crystal, theory, nearest-neighbor V-V distance (shortest) [Å]
the Σ5 (310)[001] symmetric tilt grain boundary in bcc V, DFT (r2SCAN), 2.32